First-principles data

| crystal | space group | case | method | remark | result |
|---|---|---|---|---|---|
| intermetallic La3In2Ga2 | C2/m | (001) slab, 7.8 Å film | r2SCAN+SOC | - | density of states within about 0.2 eV of the Fermi level 0.912 states/eV per atom |
| intermetallic V3Ru3Ga2 | R3m | (11-20) slab, 10.5 Å film | r2SCAN+rVV10 | - | density of states within about 0.2 eV of the Fermi level 0.755 states/eV per atom |
| intermetallic Pd3Ag | P6_3/mmc | (0001) slab, 9.1 Å film | DFT-PBEsol | - | density of states within about 0.2 eV of the Fermi level 1.291 states/eV per atom |
| Mo4ReS8Se2 | Cm | 2D slab, 1 layer | TASK | doubtful: the average over energy may be far from the value at the Fermi level itself, and can even change the other way | density of states within about 0.2 eV of the Fermi level 0.432 states/eV per atom |
| CaMg2Rh | Pnma | (010) surface, 11.7 Å film | DFT-r2SCAN | doubtful | density of states within about 0.2 eV of the Fermi level 0.452 states/eV per atom |
| ZrTiSn | - | (001) film, about 8 Å thick (on the ordered crystal's own axes) | DFT-PBEsol | - | density of states within about 0.2 eV of the Fermi level 1.360 states/eV per atom; spin polarisation near the Fermi level -12.34 %; largest spin moment on one atom 0.266 μB |
| hafnium titanium germanide (Hf2Ti3Ge4) | P2_1/c | (010) slab, 13.7 Å film | DFT-HSE06 | - | density of states within about 0.2 eV of the Fermi level 0.495 states/eV per atom |
| intermetallic ScPd2AgGa2 | P-3m1 | (10-10) slab, 7.6 Å film | DFT-r2SCAN | - | density of states within about 0.2 eV of the Fermi level 0.576 states/eV per atom |
| YbNi2B2C | I4/mmm | (100) surface, 5.2 Å film | DFT-HSE06 | - | density of states within about 0.2 eV of the Fermi level 0.218 states/eV per atom |
| intermetallic VSn | P6/mmm | (10-10) slab, 12.5 Å film | r2SCAN+SOC | - | density of states within about 0.2 eV of the Fermi level 0.652 states/eV per atom |
| intermetallic FeCu8 | I4/mmm | (001) slab, 7.1 Å film | DFT-PBEsol | not the ground state | density of states within about 0.2 eV of the Fermi level 0.756 states/eV per atom; spin polarisation near the Fermi level -52.53 %; largest spin moment on one atom 3.011 μB |
| intermetallic MoFe2Al | Fm-3m | - | DFT-PBEsol | not the ground state | density of states within about 0.2 eV of the Fermi level 0.926 states/eV per atom; mean Fermi velocity 1.852 10⁵ m/s; spin polarisation near the Fermi level 80.47 %; largest spin moment on one atom 0.449 μB |